{"compound": "TaWMo3", "space_group": "Cm", "method": "GGA-PBEsol", "E_f [eV per atom]": -0.08}
{"compound": "wurtzite MgSe", "space_group": "P63mc", "method": "optB88-vdW", "remark": "doubtful: it includes the strain energy of another functional's geometry", "E_f [eV per atom]": -1.41, "observed": "MgSe (phase not stated): formation enthalpy -272.9 kJ/mol"}